Computed values

DFT-PBEsol predicts that the Al4Ru5Ti (110) surface (P4/mmm, No. 123) (4.2 Å slab) has a work function φ of 4.78 eV. DFT-HSE06 gives the Pt5Ru (110) surface (P4/mmm, No. 123) (7.7 Å slab) a work function φ of 5.60 eV. DFT-r2SCAN gives the (100) surface of Fe2B (I4/mcm) (5.0 Å film) (remark: doubtful) a work function φ of 3.30 eV. As measured, Fe2B (I4/mcm) has a work function of 3.3 eV. DFT-PBEsol predicts that the InPt2Mg (100) surface (I4/mmm, No. 139) (4.2 Å slab) has a work function φ of 4.08 eV. HSE12s gives a neutral S vacancy defect (VS) (next to 2 Sn and 1 W) in a sheet of SnW2TaS8 (36-atom host supercell) (remark: doubtful) a work function φ of 5.63 eV. DFT-PBEsol predicts that the Ru5Nb2Ti3 (110) surface (P4/mmm, No. 123) (8.7 Å slab) has a work function φ of 4.55 eV. HSE12s predicts that the ZnCu2Zr (110) surface (Fm-3m, No. 225) (6.5 Å slab) has a work function φ of 3.97 eV. DFT-PBEsol predicts that the NiScC2 (100) surface (P4/nmm, No. 129) (6.7 Å slab) has a work function φ of 3.90 eV. r2SCAN+SOC predicts that the CuNb2 (100) surface (I4/mcm, No. 140) (12.5 Å slab) has a work function φ of 3.73 eV. DFT-HSE06 predicts that a slab model of the (110) surface of Ni2LiSi (≈10-Å-thick layer) has a work function φ of 3.99 eV. DFT-r2SCAN gives the Bi2Rh2Y (010) surface (Pmmn, No. 59) (9.5 Å slab) a work function φ of 3.62 eV. optPBE-vdW predicts that a slab model of the (110) surface of Al2Ni2PtRu (roughly 8 Å in thickness, outermost Al sites occupied by Ag) has a work function φ of 5.12 eV. rev-vdW-DF2 gives the B19 PtV (001) surface (4.7 Å slab) a work function φ of 5.38 eV. DFT (LDA) predicts that the Pd2W (100) surface (Immm, No. 71) (6.9 Å slab) has a work function φ of 4.75 eV. TASK predicts that the Ta2Ti (110) surface (I4/mmm, No. 139) (9.3 Å slab) has a work function φ of 4.55 eV. DFT (LDA) predicts that a slab model of the (10-10) surface of Hf6Sb2As (≈13-Å-thick layer with the outermost Hf substituted by Nb, indices in the ordered crystal's lattice basis) has a work function φ of 4.00 eV.